Calculated properties

Formula	Space group	System	Functional	Work function [eV]
Al2Cu3La	Cmmm, #65	(201) facet	r2SCAN	3.72
In3Ni2	P-3m1, #164	(01-11) facet, no spin	r2SCAN	4.22
Co2MnV	Fm-3m, #225	(110) facet	r2SCAN	4.72
Al4Zn2Cu3Pd3	P-3m1, #164	(01-14) facet	r2SCAN	4.80
Rh2Ir2Si3Sb	P21/c	(100) surface	r2SCAN	4.74
CoFe2	P-3m1, #164	(21-32) facet	r2SCAN	4.21
Sn3Te	P4/mmm, #123	(100) facet	r2SCAN+rVV10	3.90
Ni7Sc3B2	R-3m, #166	(10-11) facet, no spin	r2SCAN	3.42
Zn2Ag2Sc3	Immm, #71	(101) facet	r2SCAN	3.09
Cu2Ni5NbTe2	I4/mmm, #139	(001) facet	r2SCAN	3.68
TaRaO3	Pm-3m, #221	(100) facet	r2SCAN	1.80
WP3	Pnma, #62	(201) facet	r2SCAN	5.17
Cd2Ti2N	P-3m1, #164	(0001) facet	r2SCAN	4.56
V3NaN4	P-3m1, #164	(01-13) facet	r2SCAN	3.60
Pt2Ca3	C2/m, #12	(001) facet	r2SCAN	2.50
Ta3Sc2Ge4	Pnma, #62	(100) facet	r2SCAN	3.55
Au3Cu2K	P6/mmm, #191	(21-30) facet	r2SCAN+rVV10	3.79
Rh3Gd	R-3m, #166	(11-26) facet	r2SCAN	4.03
InCuPt2	P4/mmm, #123	(212) facet	r2SCAN	4.73
CsCl-type GaIr	Pm-3m, #221	(100) facet	r2SCAN	4.41
Ru2Tm2La3	C2/c, #15	(111) facet	r2SCAN	2.63
scandium diiodide	P-3m1, #164	(01-13) facet	r2SCAN+D4	3.73
Ni2Zr2Sc	R-3, #148	(10-10) facet, no spin	r2SCAN	3.73
delta-Ni2Al3	P-3m1	(01-12) surface, no spin	r2SCAN	4.76